Simulation summary

With HISS, we obtain for rhombohedral Nb3Mo3PbGe (space group R3, #146) a density of states within about 0.2 eV of the Fermi energy of 0.318 states/eV per atom.